According to r²SCAN, the lead iron bismuth oxide Pb2FeBiO6 (space group Fm-3m, cubic) (at 5 GPa) (remark: not the ground state) has a net spin moment of 0.32 Bohr magnetons per atom.